DFT results

At the LAK on r2SCAN geometries level, an In atom (bonded to 5 O; 3.97 Å from the defect) at an O vacancy (charge 0; the missing O was bonded to 3 In; nearest metals In at 1.7 Å, In at 1.8 Å, In at 2.8 Å, In at 3.3 Å and In at 3.7 Å) in amorphous oxide of In and Zn in the atomic ratio 2:1 (remark: such values missed their lab check, which had only other elements; a learned potential made the glass; the sign means little, as η is near 1) shows a ¹¹⁵In nuclear quadrupole coupling constant (C_Q) of 202 MHz.
At the LAK on r2SCAN geometries level, an In atom (with a share of the trapped electrons; neighbours O at 2.14, 2.19, 2.31 and 2.36 Å; nearest metal In at 2.84 Å; 1.7 Å from the defect) at an O vacancy (charge 0; the missing O was bonded to 2 In and 1 Ga; nearest metals In at 1.7 Å, In at 1.7 Å, Ga at 2.6 Å, Ga at 3.1 Å and Ga at 3.3 Å) in amorphous oxide of In and Ga in the atomic ratio 2:1 (remark: such values missed their lab check, which had only other elements; a learned potential made the glass; it may ionize in a larger cell) shows a ¹¹⁵In nuclear quadrupole coupling constant (C_Q) of -312 MHz and a quadrupole asymmetry parameter η of 0.28.
At the LAK on r2SCAN geometries level, an In atom (bonded to 6 O; 3.85 Å from the defect) at interstitial H (charge -1; as H on metal; nearest metals Zn at 1.6 Å, In at 2.0 Å, In at 2.4 Å, Zn at 2.8 Å and Ga at 3.7 Å) in non-crystalline In–Ga–Zn oxide with [In]:[Ga]:[Zn] = 2:1:1 (remark: such values missed their lab check, which had only other elements; a learned potential made the glass; usually not the lowest form at this charge; includes a lasting rearrangement of the glass) shows a ¹¹⁵In nuclear quadrupole coupling constant (C_Q) of -158 MHz.
At the HSE06 on r2SCAN geometries level, an In atom (bonded to 5 O; to 6 O without the defect; 2.15 Å from the defect) at an O vacancy (charge 0; the missing O was bonded to 3 In and 1 Zn; nearest metals Zn at 1.9 Å, In at 2.0 Å, In at 2.1 Å, In at 2.3 Å and In at 3.7 Å) in non-crystalline In–Ga–Zn oxide with [In]:[Ga]:[Zn] = 4:1:1 (remark: such values missed their lab check, which had only other elements; a learned potential made the glass; it may ionize in a larger cell) shows a ¹¹⁵In nuclear quadrupole coupling constant (C_Q) of 169 MHz.
At the LAK on r2SCAN geometries level, an In atom (bonded to 5 O; to 4 O without the defect; 3.97 Å from the defect) at an O vacancy holding one H (charge +1; as H on metal; the missing O was bonded to 2 In and 1 Zn; nearest metals In at 2.0 Å, Zn at 2.1 Å, In at 2.2 Å, In at 3.1 Å and Zn at 3.7 Å) in amorphous In-Zn oxide (In:Zn = 1:1) (remark: such values missed their lab check, which had only other elements; a learned potential made the glass) shows a ¹¹⁵In nuclear quadrupole coupling constant (C_Q) of -291 MHz.
At the r²SCAN level, an In atom (with a share of the trapped electrons; neighbours O at 2.08, 2.12 and 2.30 Å; nearest metal Zn at 2.50 Å; 2.98 Å from the defect) at an O vacancy holding one H (charge -1; as H on metal; the missing O was bonded to 1 In and 3 Zn; nearest metals Zn at 1.7 Å, Zn at 1.9 Å, Zn at 2.6 Å, In at 3.1 Å and Ga at 3.3 Å) in amorphous InGaZnO4 (remark: such values missed their lab check, which had only other elements; a learned potential made the glass; metals trap two of the electrons, and in HSE06 such forms are almost never as stable as charge +1) shows a ¹¹⁵In nuclear quadrupole coupling constant (C_Q) of 367 MHz and a quadrupole asymmetry parameter η of 0.85.
At the LAK on r2SCAN geometries level, an In atom (bonded to 5 O; 3.49 Å from the defect) at interstitial H (charge -1; as a hydroxyl; nearest metals Zn at 2.5 Å, In at 2.5 Å, In at 2.5 Å, In at 2.7 Å and Zn at 2.9 Å) in non-crystalline In–Ga–Zn oxide with [In]:[Ga]:[Zn] = 4:2:3 (remark: such values missed their lab check, which had only other elements; a learned potential made the glass; it may ionize in a larger cell; metals trap two of the electrons, and in HSE06 such forms are almost never as stable as charge +1) shows a ¹¹⁵In nuclear quadrupole coupling constant (C_Q) of -237 MHz.
At the HSE06 on r2SCAN geometries level, an In atom (bonded to 4 O at 2.02 to 2.11 Å) in amorphous In-Ga-Zn oxide (In:Ga:Zn = 3:1:1) (defect-free, quenched sample 3) (remark: such values missed their lab check, which had only other elements; a learned potential made the glass) shows a ¹¹⁵In nuclear quadrupole coupling constant (C_Q) of 235 MHz.
At the HSE06 on r2SCAN geometries level, an In atom (bonded to 6 O; 3.11 Å from the defect) at interstitial H (charge +1; as a hydroxyl; nearest metals Zn at 2.4 Å, Zn at 2.5 Å, In at 2.8 Å, Ga at 3.0 Å and In at 3.1 Å) in non-crystalline In–Ga–Zn oxide with [In]:[Ga]:[Zn] = 2:1:2 (remark: such values missed their lab check, which had only other elements; a learned potential made the glass) shows a ¹¹⁵In nuclear quadrupole coupling constant (C_Q) of 103 MHz.
According to r2SCAN with semicore states, an In atom (bonded to 6 O at 2.13 to 2.20 Å) in amorphous oxide of In and Zn in the atomic ratio 5:1 (pristine structure from quench run 2) (remark: such values missed their lab check, which had only other elements; a learned potential made the glass) has a ¹¹⁵In nuclear quadrupole coupling constant (C_Q) of -84 MHz.
At the HSE06 on r2SCAN geometries level, an In atom (bonded to 5 O at 2.06 to 2.30 Å) in amorphous oxide of In and Ga in the atomic ratio 1:1 (pristine structure from quench run 2) (remark: such values missed their lab check, which had only other elements; a learned potential made the glass) shows a ¹¹⁵In nuclear quadrupole coupling constant (C_Q) of -326 MHz.
According to HSE06 on r2SCAN geometries, an In atom (bonded to 6 O at 2.03 to 2.35 Å) in In2O3 in the amorphous state (pristine structure from quench run 4) (remark: such values missed their lab check, which had only other elements; a learned potential made the glass) has a ¹¹⁵In nuclear quadrupole coupling constant (C_Q) of -268 MHz.
According to LAK on r2SCAN geometries, an In atom (bonded to 6 O; 2.98 Å from the defect) at interstitial H (charge -1; as a hydroxyl; nearest metals In at 2.6 Å, Zn at 2.7 Å, In at 2.8 Å, Zn at 2.8 Å and Zn at 2.9 Å) in amorphous oxide of In and Zn in the atomic ratio 1:2 (remark: such values missed their lab check, which had only other elements; a learned potential made the glass; metals trap two of the electrons, and in HSE06 such forms are almost never as stable as charge +1; includes a lasting rearrangement of the glass) has a ¹¹⁵In nuclear quadrupole coupling constant (C_Q) of -277 MHz.
At the HSE06 on r2SCAN geometries level, an In atom (bonded to 6 O at 2.12 to 2.36 Å) in non-crystalline In–Ga–Zn oxide with [In]:[Ga]:[Zn] = 1:3:2 (pristine structure from quench run 2) (remark: such values missed their lab check, which had only other elements; a learned potential made the glass) shows a ¹¹⁵In nuclear quadrupole coupling constant (C_Q) of 171 MHz.
According to r²SCAN, an In atom (bonded to 6 O at 2.09 to 2.31 Å) in non-crystalline In–Ga–Zn oxide with [In]:[Ga]:[Zn] = 10:1:1 (pristine structure from quench run 1) (remark: such values missed their lab check, which had only other elements; a learned potential made the glass; the sign means little, as η is near 1) has a ¹¹⁵In nuclear quadrupole coupling constant (C_Q) of 59 MHz and a quadrupole asymmetry parameter η of 0.97.
According to HSE06 on r2SCAN geometries, an In atom (bonded to 5 O; 3.47 Å from the defect) at an O vacancy holding one H (charge +1; as H on metal; the missing O was bonded to 1 In and 2 Zn; nearest metals Zn at 1.8 Å, Zn at 1.9 Å, In at 2.8 Å, Zn at 2.8 Å and Zn at 3.3 Å) in non-crystalline In–Ga–Zn oxide with [In]:[Ga]:[Zn] = 1:1:2 (remark: such values missed their lab check, which had only other elements; a learned potential made the glass) has a ¹¹⁵In nuclear quadrupole coupling constant (C_Q) of 324 MHz.
According to HSE06 on r2SCAN geometries, an In atom (bonded to 6 O; 3.88 Å from the defect) at an O vacancy holding one H (charge +1; as H on metal; the missing O was bonded to 1 In and 3 Zn; nearest metals Zn at 1.8 Å, In at 2.1 Å, Zn at 2.4 Å, Zn at 2.4 Å and In at 3.6 Å) in non-crystalline In–Ga–Zn oxide with [In]:[Ga]:[Zn] = 5:1:6 (remark: such values missed their lab check, which had only other elements; a learned potential made the glass) has a ¹¹⁵In nuclear quadrupole coupling constant (C_Q) of -165 MHz.
According to r²SCAN, an In atom (bonded to 6 O at 2.11 to 2.39 Å) in amorphous In-Ga-Zn oxide (In:Ga:Zn = 5:1:3) (defect-free, quenched sample 4) (remark: such values missed their lab check, which had only other elements; a learned potential made the glass) has a ¹¹⁵In nuclear quadrupole coupling constant (C_Q) of -96 MHz and a quadrupole asymmetry parameter η of 0.55.
According to r²SCAN, an In atom (with a share of the trapped electrons; neighbours O at 2.15, 2.17, 2.27, 2.36 and 2.53 Å; nearest metal In at 2.90 Å; 3.18 Å from the defect) at interstitial H (charge -1; as a hydroxyl; nearest metals Zn at 2.2 Å, Zn at 2.7 Å, In at 2.7 Å, Zn at 2.7 Å and Zn at 2.8 Å) in non-crystalline In–Ga–Zn oxide with [In]:[Ga]:[Zn] = 1:1:4 (remark: such values missed their lab check, which had only other elements; a learned potential made the glass; it may ionize in a larger cell; metals trap two of the electrons, and in HSE06 such forms are almost never as stable as charge +1) has a ¹¹⁵In nuclear quadrupole coupling constant (C_Q) of -203 MHz and a quadrupole asymmetry parameter η of 0.72.
At the HSE06 on r2SCAN geometries level, an In atom (bonded to 6 O; 3.63 Å from the defect) at an O vacancy holding one H (charge -1; as H on metal; the missing O was bonded to 1 In and 2 Ga; nearest metals Ga at 2.0 Å, In at 2.1 Å, Ga at 2.2 Å, Ga at 2.6 Å and Ga at 3.4 Å) in non-crystalline In–Ga–Zn oxide with [In]:[Ga]:[Zn] = 2:3:1 (remark: such values missed their lab check, which had only other elements; a learned potential made the glass; it may ionize in a larger cell; metals trap two of the electrons, and in HSE06 such forms are almost never as stable as charge +1) shows a ¹¹⁵In nuclear quadrupole coupling constant (C_Q) of -111 MHz.
At the r²SCAN level, an In atom (bonded to 5 O; to 6 O without the defect; 2.25 Å from the defect) at an O vacancy (charge 0; the missing O was bonded to 4 In; nearest metals In at 1.7 Å, In at 2.1 Å, In at 2.2 Å, In at 2.4 Å and Ga at 3.4 Å) in non-crystalline In–Ga–Zn oxide with [In]:[Ga]:[Zn] = 3:1:2 (remark: such values missed their lab check, which had only other elements; a learned potential made the glass; includes a lasting rearrangement of the glass) shows a ¹¹⁵In nuclear quadrupole coupling constant (C_Q) of -258 MHz and a quadrupole asymmetry parameter η of 0.59.
At the LAK on r2SCAN geometries level, an In atom (bonded to 5 O; 3.99 Å from the defect) at interstitial H (charge -1; as a hydroxyl; nearest metals Zn at 2.5 Å, Zn at 2.5 Å, Zn at 2.5 Å, Ga at 3.2 Å and Ga at 3.2 Å) in non-crystalline In–Ga–Zn oxide with [In]:[Ga]:[Zn] = 1:2:1 (remark: such values missed their lab check, which had only other elements; a learned potential made the glass; metals trap two of the electrons, and in HSE06 such forms are almost never as stable as charge +1; includes a lasting rearrangement of the glass) shows a ¹¹⁵In nuclear quadrupole coupling constant (C_Q) of -132 MHz.
According to LAK on r2SCAN geometries, an In atom (bonded to 6 O; 3.21 Å from the defect) at interstitial H (charge +1; as a hydroxyl; nearest metals In at 2.6 Å, In at 2.6 Å, Ga at 2.8 Å, In at 2.8 Å and In at 3.2 Å) in amorphous oxide of In and Ga in the atomic ratio 3:1 (remark: such values missed their lab check, which had only other elements; a learned potential made the glass; includes a lasting rearrangement of the glass; the sign means little, as η is near 1) has a ¹¹⁵In nuclear quadrupole coupling constant (C_Q) of 146 MHz.
According to r²SCAN, an In atom (bonded to 6 O at 2.12 to 2.28 Å) in non-crystalline In–Ga–Zn oxide with [In]:[Ga]:[Zn] = 3:2:1 (pristine structure from quench run 2) (remark: such values missed their lab check, which had only other elements; a learned potential made the glass; the sign means little, as η is near 1) has a ¹¹⁵In nuclear quadrupole coupling constant (C_Q) of 141 MHz and a quadrupole asymmetry parameter η of 0.97.